With DFT-r2SCAN, we obtain for α-PdCl₂ (temperature: 600, doping: 21) a conductivity mass with 10²¹ electrons per cm³ at 600 K of 1.22 mₑ, a complexity factor with 10²¹ electrons per cm³ at 600 K of 3.6, a peak power factor with electrons at 600 K for 10 fs along the best axis of 116.4 μW/(cm K²), a conductivity mass with 10²¹ holes per cm³ at 600 K of 3.64 mₑ, a complexity factor with 10²¹ holes per cm³ at 600 K of 2.1 and a peak power factor with holes at 600 K for 10 fs along the best axis of 61.2 μW/(cm K²). Calculations on KNbCl₆ in F4̄3m, no. 216 (temperature: 600, doping: 21) with DFT-r2SCAN yield a conductivity mass with 10²¹ electrons per cm³ at 600 K of 2.87 mₑ, a complexity factor with 10²¹ electrons per cm³ at 600 K of 1.9, a peak power factor with electrons at 600 K for 10 fs along the best axis of 34.8 μW/(cm K²), a conductivity mass with 10²¹ holes per cm³ at 600 K of 2.41 mₑ, a complexity factor with 10²¹ holes per cm³ at 600 K of 2.6 and a peak power factor with holes at 600 K for 10 fs along the best axis of 44.1 μW/(cm K²). With DFT-r2SCAN, we obtain for K₂Se₂ in Cmce, no. 64 (temperature: 600, doping: 21) a conductivity mass with 10²¹ electrons per cm³ at 600 K of 2.55 mₑ, a complexity factor with 10²¹ electrons per cm³ at 600 K of 1.1, a peak power factor with electrons at 600 K for 10 fs along the best axis of 39.1 μW/(cm K²), a conductivity mass with 10²¹ holes per cm³ at 600 K of 3.50 mₑ, a complexity factor with 10²¹ holes per cm³ at 600 K of 0.7 and a peak power factor with holes at 600 K for 10 fs along the best axis of 20.7 μW/(cm K²). Calculations on Tl₃VS₄ in I4̄3m, no. 217 (temperature: 600, doping: 21) with DFT-r2SCAN yield a conductivity mass with 10²¹ electrons per cm³ at 600 K of 3.00 mₑ, a complexity factor with 10²¹ electrons per cm³ at 600 K of 2.0, a peak power factor with electrons at 600 K for 10 fs along the best axis of 37.3 μW/(cm K²), a conductivity mass with 10²¹ holes per cm³ at 600 K of 2.61 mₑ, a complexity factor with 10²¹ holes per cm³ at 600 K of 3.0 and a peak power factor with holes at 600 K for 10 fs along the best axis of 50.1 μW/(cm K²).